DFT results

At the DFT-HSE06 level, a V_O–2F complex near the a-Al₂O₃/bixbyite In₂O₃(001) interface (5.2 Å into the amorphous Al2O3 from interface 1) (remark: one site in one model; a nearby site is lower; a lower state of another sort isn't counted; a lower structure may be missing; not checked against measurements) shows a binding energy (positive if bound) relative to 2 separate atoms of interstitial F 5.2 Å into the amorphous Al2O3 (Fermi level at the VBM of bixbyite In2O3) of 0.71 eV and a binding energy (positive if bound) relative to 2 separate atoms of interstitial F 5.2 Å into the amorphous Al2O3 (Fermi level at mid-gap of bixbyite In2O3) of 3.41 eV. According to DFT-r2SCAN, an O vacancy with added 2 F near the interface of amorphous Al2O3 on β-Ga2O3(-201) (1.1 Å into the amorphous Al2O3 from interface 1) (remark: one site in one model; a lower structure may be missing; not checked against measurements) has a binding energy (positive if bound) relative to 2 separate atoms of interstitial F 5.2 Å into the amorphous Al2O3 (Fermi level at the VBM of β-Ga2O3) of 2.38 eV and a binding energy (positive if bound) relative to 2 separate atoms of interstitial F 5.2 Å into the amorphous Al2O3 (Fermi level at mid-gap of β-Ga2O3) of 4.88 eV. At the DFT-HSE06 level, an O vacancy with added 2 F near the interface of Al2O3 on GaN(0001) (0.8 Å into the amorphous Al2O3 from interface 1, the Ga face, (0001), of GaN against Al2O3) (remark: one site in one model; not checked against measurements) shows a binding energy (positive if bound) relative to 2 separate atoms of interstitial F 5.2 Å into the amorphous Al2O3 (Fermi level at the CBM of GaN) of -0.31 eV.